Calculated properties

Formula, Symmetry, Functional, Result
tetragonal Cu₂AuSbS₄, I4̄2m, HSE06 hybrid DFT, "calculated smallest direct band-gap energy Eg,dir 0.31 eV; calculated fundamental gap including spin–orbit effects 0.29 eV; calculated minimum direct band gap with spin-orbit coupling 0.29 eV"
tetragonal AuHfN, I4/mmm, r2SCAN meta-GGA, plasma energy 4.34 eV; rms band velocity at the Fermi level 7.43 ×10⁵ m/s; product of resistivity and mean free path 23.3 ×10⁻¹⁶ Ω m²; minimum plasma frequency 2.19 eV; maximum plasma frequency 5.09 eV; ρλ product along the best axis 18.9 ×10⁻¹⁶ Ω m²
orthorhombic SrLaAgSe₂S, Cmcm, r2SCAN+rVV10, band center ε_4p − E_VBM of occupied Se states -1.73 eV; n(S 3p) per atom summed over filled states 5.0; band center ε_3p − E_VBM of occupied S states -2.55 eV
orthorhombic Y₃Pd₃Al, Cmcm, r2SCAN meta-GGA, volume 21.6 Å3/atom
cubic Fr₄Br₃Cl, Pm3̄m, r2SCAN+rVV10, enthalpy of formation -2.00 eV per atom
FePTe, P21/c, r2SCAN meta-GGA, volume 16.6 Å3/atom
scheelite ErCrO₄, -, r2SCAN+U, "mh* (ab plane) 3.7 m_0; m*h,∥c 34 m_0"
tetragonal PdPt₆Cu, P4/mmm, r2SCAN meta-GGA, Im ε_inter at ħω = 3 eV 10; Im ε_inter at ħω = 5 eV 4.6
orthorhombic LiCe₂NiS₅, Cmc2₁, r2SCAN meta-GGA, "n(Ce 5d) per atom summed over filled states 1.9; n(Ce 4f) per atom summed over filled states 1.1; cerium 4f band centre (filled states only, Fermi level at zero) -0.71 eV; n(Ni 3d) per atom summed over filled states 8.4; nickel 3d band centre (filled states only, Fermi level at zero) -2.77 eV; n(S 3p) per atom summed over filled states 4.7"
hexagonal Pb(SeH)I, P6₃mc, r2SCAN shifted to the HSE06 gap with spin–orbit coupling, no(589 nm) 2.99; refractive index along the c axis at 589 nm 2.62
BaSr, Cmmm, r2SCAN meta-GGA, net magnetic moment μ 0.04 Bohr magnetons per atom
monoclinic CuAl₂Cl₈, P2₁/c, r2SCAN+rVV10, DOS effective mass md* of the conduction band 17 m_0; CB effective density of states at 300 K 1.7e+21 cm^-3; separation between the lowest conduction band and the next one of the same spin 0.00 eV; E_CBM(opposite spin) − E_CBM 4.33 eV; effective mass of a hole (m*h) 11 m_0; hole effective mass parallel to the layers 8.4 m_0